Computed values

AuS (space group Fm-3m, #225) by rev-vdW-DF2 → bulk modulus 113 GPa
Sr4AuIn3 (space group Pmm2, #25) by r²SCAN → bulk modulus 30 GPa
Na2N2F (space group C2/m, #12) by PET-MAD-S 1.6 (machine-learned potential) → bulk modulus 42 GPa
Cr4AgZnO8 (space group F-43m, #216) by r²SCAN → bulk modulus 190 GPa
Zr2FeIn3 (space group P63/mmc, #194) by GGA-PBEsol (remark: not the ground state) → bulk modulus 106 GPa
BeAl2SiN4 (space group I-42m, #121) by r²SCAN → bulk modulus 220 GPa
Cu2ScAlSe4 (space group Aem2) by PET-OMAD-S (machine-learned potential) → bulk modulus 64 GPa
Ti2AlSi2 (space group Immm, #71) by r²SCAN → bulk modulus 144 GPa
Mo6SnSi (space group P4/mmm) by PET-MAD-S 1.6 (machine-learned potential) → bulk modulus 207 GPa
Ag2AuGa4 (space group C2/m, #12) by PET-OMat-S (machine-learned potential) → bulk modulus 57 GPa
ZrTi2Pt2NiGe3 (space group P1, #1), P1 configuration, 56% heteroatomic pairs by PET-OMat-S+D3(BJ) (machine-learned potential) → bulk modulus 158 GPa
VMoCu14 (space group Imm2, #44) by PET-OMat-S (machine-learned potential) → bulk modulus 140 GPa
LiScHfCoCu2Al3 (space group Pm, #6) by r²SCAN → bulk modulus 104 GPa
In3Ga4P6As (space group Cm, #8) by PET-MAD-S 1.6 (machine-learned potential) → bulk modulus 69 GPa
Cd3Hg2SSe4 (space group R3m, #160) by Stillinger-Weber (force field) → bulk modulus 54 GPa
Ca2SSe (space group I-42d, #122) by r²SCAN → bulk modulus 38 GPa
YTiPt2 (space group P4/mmm, #123) by r²SCAN → bulk modulus 148 GPa
CrSn2O6 (space group P42/mnm, #136) by PET-OMat-S (machine-learned potential) → bulk modulus 183 GPa
Pt3PdIn2 (space group P4/mmm, #123) by GGA-PBEsol (remark: doubtful: the cell is unstable against strain in DFT) → bulk modulus 188 GPa
PdO2F (space group C2221, #20) by r²SCAN → bulk modulus 83 GPa
LiTiPtGa (space group F-43m, #216) by MACE-MPA-0 (machine-learned potential) → bulk modulus 149 GPa
Ti3GeO (space group Pm-3m, #221) by r²SCAN → bulk modulus 156 GPa
Ba2IrZnS6 (space group Fm-3m, #225) by GGA-PBEsol → bulk modulus 75 GPa
BaRu2AsP (space group I4mm, #107) by r²SCAN → bulk modulus 91 GPa